α-cristobalite SiO2(101) with 4.9 single silanols per nm², band of the symmetric Si-C stretch of CH3 bonded to Si (mixed with the symmetric Si-O stretch of O bonded to two Si; one mode per cell) at the reacting site before the step O-SiMe3* + SiH2Cl2 → O-SiH2Cl* + SiMe3Cl (earlier: SiMe3(NMe2) binds at O-H and loses NMe2 as HNMe2), 1.6 nm² cell by GGA-PBEsol (remark: not checked against measurements; less sure, as it couples to atoms that were held) -> infrared intensity (per cell, field normal to the surface) 5.6 km/mol
Si(110) slab with H atoms on the remaining surface sites, band of the antisymmetric deformation of GeH3 bonded to Ge (4 modes per cell) at the reacting site after the step Ge2H6(g) → GeH3* + GeH3* (at two bonded surface atoms (bare Ge and bare Ge)), 1.3 nm² supercell by rev-vdW-DF2 (remark: not checked against measurements; the product may have lower forms) -> infrared intensity (per cell, field normal to the surface) 3.2 km/mol
OH-terminated amorphous InGaZnO4 (6.9 OH nm⁻²), band of the bend of OH bonded to Ga (the higher in wavenumber of 2 such; one mode per cell) at the reacting site before the step O-HfCl3* + H2O → O-HfCl2(OH)* + HCl (earlier: HfCl4 binds at O-H and loses Cl as HCl), 1.2 nm² supercell by r²SCAN+rVV10 (remark: not checked against measurements; one small patch, and a learned potential made the glass; other bonds also changed, which the equation doesn't show) -> infrared intensity (per cell, field normal to the surface) 26 km/mol